Within r2SCAN with a full core hole, an O atom (neighbours Ga at 1.90 Å (which has 5 O), Zn at 1.91 Å (5 O), In at 2.08 Å (5 O); 2.57 Å from the defect) at an O vacancy (charge +2; the missing O was bonded to 3 In and 1 Zn; nearest metals In at 2.4 Å, In at 2.5 Å, In at 2.6 Å, Zn at 2.8 Å and In at 3.5 Å) in a-InGaZnO (In:Ga:Zn = 3:1:2) (remark: such values missed their lab check; a learned potential made the glass) is found to have a shift of the onset of the O K-edge absorption (relative to the same atom without the defect) of -0.50 eV and a shift of the centroid of the O K-edge absorption (relative to the same atom without the defect) of -0.28 eV.
Within LAK with a full core hole on r2SCAN geometries, an O atom (neighbours Ga at 1.81 Å (which has 4 O), Ga at 1.86 Å (4 O), In at 2.23 Å (6 O); 2.62 Å from the defect) at an O vacancy (charge +2; the missing O was bonded to 1 In, 1 Ga and 2 Zn; nearest metals Zn at 1.9 Å, Ga at 2.1 Å, Zn at 2.5 Å, In at 3.0 Å and Ga at 3.1 Å) in amorphous InGaZnO4 (remark: such values missed their lab check; a learned potential made the glass) is found to have a shift of the onset of the O K-edge absorption (relative to the same atom without the defect) of 0.15 eV and a shift of the centroid of the O K-edge absorption (relative to the same atom without the defect) of 0.10 eV.
An O atom (neighbours Ga at 1.87 Å (which has 4 O), In at 2.13 Å (4 O), In at 2.16 Å (5 O); 2.76 Å from the defect) at an O vacancy (charge 0; the missing O was bonded to 1 In, 1 Ga and 2 Zn; nearest metals Ga at 1.7 Å, Zn at 1.9 Å, Zn at 2.0 Å, In at 2.9 Å and Ga at 3.2 Å) in a-InGaZnO (In:Ga:Zn = 4:2:3) was studied in LAK with a full core hole on r2SCAN geometries (remark: such values missed their lab check; a learned potential made the glass), where its shift of the onset of the O K-edge absorption (relative to the same atom without the defect) equals -0.23 eV and its shift of the centroid of the O K-edge absorption (relative to the same atom without the defect) equals -0.08 eV.
Within r2SCAN with a full core hole, an O atom (neighbours Ga at 1.86 Å (which has 4 O), In at 2.10 Å (5 O), In at 2.27 Å (6 O); 2.73 Å from the defect) at an O vacancy (charge +2; the missing O was bonded to 1 In, 1 Ga and 2 Zn; nearest metals Zn at 2.0 Å, Zn at 2.3 Å, In at 2.6 Å, Ga at 2.9 Å and Ga at 3.2 Å) in a-InGaZnO (In:Ga:Zn = 5:1:3) (remark: such values missed their lab check; a learned potential made the glass; includes a lasting rearrangement of the glass) is found to have a shift of the onset of the O K-edge absorption (relative to the same atom without the defect) of -0.61 eV and a shift of the centroid of the O K-edge absorption (relative to the same atom without the defect) of -0.20 eV.
Within r2SCAN with a full core hole, an O atom (of a hydroxyl; neighbours Zn at 2.01 Å (which has 4 O), In at 2.29 Å (6 O), In at 2.40 Å (5 O); H at 0.993 Å; 0.99 Å from the defect) at interstitial H (charge +1; as a hydroxyl; nearest metals Zn at 2.3 Å, Zn at 2.3 Å, In at 2.6 Å, Ga at 2.8 Å and In at 3.0 Å) in a-InGaZnO (In:Ga:Zn = 2:1:1) (remark: such values missed their lab check; a learned potential made the glass) is found to have a shift of the onset of the O K-edge absorption (relative to the same atom without the defect) of 1.69 eV and a shift of the centroid of the O K-edge absorption (relative to the same atom without the defect) of 1.25 eV.
Within r2SCAN with half a core hole, an O atom (neighbours Zn at 1.94 Å (which has 4 O), Zn at 1.95 Å (4 O), Zn at 2.01 Å (4 O), Zn at 2.02 Å (3 O); 2.6 Å from the defect) at an O vacancy (charge 0; the missing O was bonded to 1 In and 3 Zn; nearest metals Zn at 1.5 Å, Zn at 1.7 Å, In at 1.9 Å, Zn at 2.5 Å and Zn at 3.6 Å) in a-InGaZnO (In:Ga:Zn = 1:1:4) (remark: such values missed their lab check; a learned potential made the glass) is found to have a shift of the onset of the O K-edge absorption (relative to the same atom without the defect) of -0.14 eV and a shift of the centroid of the O K-edge absorption (relative to the same atom without the defect) of -0.29 eV.
An O atom (neighbours Ga at 1.87 Å (which has 4 O), Ga at 1.92 Å (3 O), In at 2.09 Å (5 O); 2.3 Å from the defect) at an O vacancy (charge 0; the missing O was bonded to 1 In, 1 Ga and 1 Zn; nearest metals Ga at 1.4 Å, Zn at 1.6 Å, In at 2.4 Å, Ga at 3.1 Å and In at 3.4 Å) in a-InGaZnO (In:Ga:Zn = 1:3:2) was studied in r2SCAN with a full core hole (remark: such values missed their lab check; a learned potential made the glass), where its shift of the onset of the O K-edge absorption (relative to the same atom without the defect) equals -0.71 eV and its shift of the centroid of the O K-edge absorption (relative to the same atom without the defect) equals -0.38 eV.
Within r2SCAN with half a core hole, an O atom (of a hydroxyl; neighbours Ga at 1.96 Å (which has 5 O), In at 2.37 Å (5 O), In at 2.40 Å (6 O); H at 0.976 Å; 0.98 Å from the defect) at interstitial H (charge +1; as a hydroxyl; nearest metals Ga at 2.4 Å, In at 2.6 Å, In at 2.7 Å, In at 3.0 Å and Ga at 3.3 Å) in a-InGaZnO (In:Ga:Zn = 2:2:1) (remark: such values missed their lab check; a learned potential made the glass; includes a lasting rearrangement of the glass) is found to have a shift of the onset of the O K-edge absorption (relative to the same atom without the defect) of 1.96 eV and a shift of the centroid of the O K-edge absorption (relative to the same atom without the defect) of 1.20 eV.
Within LAK with a full core hole on r2SCAN geometries, an O atom (of a hydroxyl; neighbours Zn at 1.98 Å (which has 4 O), In at 2.17 Å (5 O), Zn at 2.33 Å (5 O); H at 0.996 Å; 1.0 Å from the defect) at interstitial H (charge +1; as a hydroxyl; nearest metals Zn at 2.5 Å, In at 2.6 Å, Zn at 2.6 Å, Zn at 2.6 Å and Zn at 2.6 Å) in amorphous indium-zinc oxide (1:3 In:Zn) (remark: such values missed their lab check; a learned potential made the glass) is found to have a shift of the onset of the O K-edge absorption (relative to the same atom without the defect) of 2.00 eV and a shift of the centroid of the O K-edge absorption (relative to the same atom without the defect) of 0.86 eV.
An O atom (neighbours Zn at 1.88 Å (which has 3 O), Zn at 1.94 Å (4 O), In at 2.03 Å (6 O); 3.02 Å from the defect) at an O vacancy (charge 0; the missing O was bonded to 1 In and 3 Zn; nearest metals Zn at 1.5 Å, Zn at 1.6 Å, In at 2.0 Å, Zn at 3.1 Å and Ga at 3.6 Å) in a-InGaZnO (In:Ga:Zn = 2:1:2) was studied in LAK with a full core hole on r2SCAN geometries (remark: such values missed their lab check; a learned potential made the glass), where its shift of the onset of the O K-edge absorption (relative to the same atom without the defect) equals -0.26 eV and its shift of the centroid of the O K-edge absorption (relative to the same atom without the defect) equals 0.09 eV.
Within r2SCAN with a full core hole, an O atom (of a hydroxyl; neighbours In at 2.14 Å (which has 5 O), In at 2.25 Å (6 O); H at 0.989 Å; 0.99 Å from the defect) at interstitial H (charge +1; as a hydroxyl; nearest metals In at 2.7 Å, In at 2.7 Å, In at 2.8 Å, In at 3.1 Å and In at 3.3 Å) in amorphous-phase In2O3 (remark: such values missed their lab check; a learned potential made the glass; includes a lasting rearrangement of the glass) is found to have a shift of the onset of the O K-edge absorption (relative to the same atom without the defect) of 1.82 eV and a shift of the centroid of the O K-edge absorption (relative to the same atom without the defect) of 1.23 eV.
Within LAK with a full core hole on r2SCAN geometries, an O atom (of a hydroxyl; neighbours In at 2.18 Å (which has 6 O), In at 2.21 Å (5 O), In at 2.24 Å (6 O); H at 0.988 Å; 0.99 Å from the defect) at interstitial H (charge +1; as a hydroxyl; nearest metals In at 2.5 Å, In at 2.6 Å, In at 2.8 Å, In at 2.9 Å and In at 2.9 Å) in amorphous In-Ga oxide (In:Ga = 3:1) (remark: such values missed their lab check; a learned potential made the glass) is found to have a shift of the onset of the O K-edge absorption (relative to the same atom without the defect) of 2.23 eV and a shift of the centroid of the O K-edge absorption (relative to the same atom without the defect) of 1.19 eV.
Within r2SCAN with half a core hole, an O atom (of a hydroxyl; neighbours Ga at 1.94 Å (which has 4 O), Zn at 2.05 Å (4 O), Zn at 2.21 Å (5 O); H at 0.998 Å; 1.0 Å from the defect) at interstitial H (charge +1; as a hydroxyl; nearest metals Ga at 2.4 Å, Zn at 2.5 Å, Zn at 2.6 Å, Zn at 2.8 Å and Ga at 2.9 Å) in a-InGaZnO (In:Ga:Zn = 1:1:2) (remark: such values missed their lab check; a learned potential made the glass) is found to have a shift of the onset of the O K-edge absorption (relative to the same atom without the defect) of 2.22 eV and a shift of the centroid of the O K-edge absorption (relative to the same atom without the defect) of 1.36 eV.
Within r2SCAN with a full core hole, an O atom (of a hydroxyl; neighbours Ga at 1.87 Å (which has 4 O), Ga at 1.95 Å (5 O); H at 1.002 Å; 1.0 Å from the defect) at interstitial H (charge +1; as a hydroxyl; nearest metals Ga at 2.4 Å, Ga at 2.4 Å, Ga at 2.7 Å, Ga at 2.7 Å and Ga at 2.7 Å) in amorphous-phase Ga2O3 (remark: such values missed their lab check; a learned potential made the glass) is found to have a shift of the onset of the O K-edge absorption (relative to the same atom without the defect) of 1.97 eV and a shift of the centroid of the O K-edge absorption (relative to the same atom without the defect) of 0.97 eV.
An O atom (of a hydroxyl; neighbours Zn at 1.97 Å (which has 4 O), In at 2.14 Å (5 O); H at 0.970 Å; 0.97 Å from the defect) at interstitial H (charge +1; as a hydroxyl; nearest metals Zn at 2.5 Å, Zn at 2.5 Å, In at 2.7 Å, Ga at 2.9 Å and Zn at 3.0 Å) in a-InGaZnO (In:Ga:Zn = 1:3:6) was studied in r2SCAN with a full core hole (remark: such values missed their lab check; a learned potential made the glass; the structure isn't a minimum in HSE06), where its shift of the onset of the O K-edge absorption (relative to the same atom without the defect) equals 2.04 eV and its shift of the centroid of the O K-edge absorption (relative to the same atom without the defect) equals 0.85 eV.
Within r2SCAN with a full core hole, an O atom (neighbours In at 2.08 Å (which has 6 O), In at 2.17 Å (5 O), In at 2.18 Å (4 O); 2.82 Å from the defect) at an O vacancy (charge 0; the missing O was bonded to 3 In; nearest metals In at 1.9 Å, In at 1.9 Å, In at 2.0 Å, Ga at 3.5 Å and In at 3.8 Å) in a-InGaZnO (In:Ga:Zn = 3:1:1) (remark: such values missed their lab check; a learned potential made the glass) is found to have a shift of the onset of the O K-edge absorption (relative to the same atom without the defect) of -0.60 eV and a shift of the centroid of the O K-edge absorption (relative to the same atom without the defect) of -0.06 eV.
An O atom (of a hydroxyl; neighbours Zn at 2.13 Å (which has 4 O), In at 2.19 Å (6 O), In at 2.20 Å (6 O); H at 1.010 Å; 1.01 Å from the defect) at interstitial H (charge +1; as a hydroxyl; nearest metals Zn at 2.4 Å, Zn at 2.6 Å, In at 2.6 Å, In at 2.8 Å and In at 3.0 Å) in amorphous indium-zinc oxide (1:1 In:Zn) was studied in r2SCAN with half a core hole (remark: such values missed their lab check; a learned potential made the glass), where its shift of the onset of the O K-edge absorption (relative to the same atom without the defect) equals 1.61 eV and its shift of the centroid of the O K-edge absorption (relative to the same atom without the defect) equals 1.67 eV.
Within r2SCAN with a full core hole, an O atom (neighbours Zn at 1.94 Å (which has 5 O), In at 2.04 Å (6 O), In at 2.05 Å (5 O); 3.16 Å from the defect) at an O vacancy (charge 0; the missing O was bonded to 3 In and 1 Zn; nearest metals In at 1.9 Å, In at 2.0 Å, In at 2.4 Å, Zn at 2.7 Å and Ga at 3.6 Å) in a-InGaZnO (In:Ga:Zn = 4:1:1) (remark: such values missed their lab check; a learned potential made the glass; it may ionize in a larger cell) is found to have a shift of the onset of the O K-edge absorption (relative to the same atom without the defect) of -0.18 eV and a shift of the centroid of the O K-edge absorption (relative to the same atom without the defect) of -0.16 eV.
Within r2SCAN with a full core hole, an O atom (neighbours Ga at 1.92 Å (which has 4 O), Zn at 1.99 Å (4 O), Ga at 2.06 Å (3 O), In at 2.39 Å (6 O); 3.6 Å from the defect) at an O vacancy (charge 0; the missing O was bonded to 3 Ga; nearest metals Ga at 1.6 Å, Ga at 1.8 Å, Ga at 2.4 Å, Zn at 2.7 Å and Ga at 3.5 Å) in amorphous In-Ga-Zn oxide (In:Ga:Zn = 1:2:1) (remark: such values missed their lab check; a learned potential made the glass) is found to have a shift of the onset of the O K-edge absorption (relative to the same atom without the defect) of 0.25 eV and a shift of the centroid of the O K-edge absorption (relative to the same atom without the defect) of -0.22 eV.
Within LAK with a full core hole on r2SCAN geometries, an O atom (of a hydroxyl; neighbours Zn at 2.08 Å (which has 4 O), In at 2.18 Å (5 O), In at 2.35 Å (6 O); H at 0.985 Å; 0.99 Å from the defect) at interstitial H (charge +1; as a hydroxyl; nearest metals In at 2.5 Å, In at 2.7 Å, Zn at 2.7 Å, In at 2.9 Å and In at 3.1 Å) in a-InGaZnO (In:Ga:Zn = 10:1:1) (remark: such values missed their lab check; a learned potential made the glass) is found to have a shift of the onset of the O K-edge absorption (relative to the same atom without the defect) of 2.41 eV and a shift of the centroid of the O K-edge absorption (relative to the same atom without the defect) of 0.63 eV.